DFT results

With r2SCAN meta-GGA, we obtain for Pb3ZrHf2O9 (Cm) (remark: doubtful) a me* of 0.36 mₑ.